Within PBEsol on HSE06 geometries, a Si vacancy (charge -1; spin moment 1 μB; 7.7 Å into the Si0.5Ge0.5 from the interface; nearest its centre are Ge at 2.0 Å, Si at 2.0 Å and Ge at 2.1 Å) in a stack of fully strained Si0.5Ge0.5 epilayer on (001)-oriented silicon (remark: atoms' shifts narrowly missed their lab check; one small model of the interface) is found to have an initial-state contribution to the defect-induced Ge 2p binding-energy shift of an atom 2.0 Å from the defect's center of -0.08 eV, an initial-state contribution to the defect-induced Si 2p binding-energy shift of an atom 2.0 Å from the defect's center of 0.28 eV, an initial-state contribution to the defect-induced Ge 2p binding-energy shift of an atom 2.1 Å from the defect's center of -0.53 eV, an initial-state contribution to the defect-induced Si 2p binding-energy shift of an atom 2.1 Å from the defect's center of -0.24 eV, an initial-state contribution to the defect-induced Si 2p binding-energy shift of an atom 3.5 Å from the defect's center of 0.13 eV and an initial-state contribution to the defect-induced Ge 2p binding-energy shift of an atom 3.5 Å from the defect's center of -0.07 eV.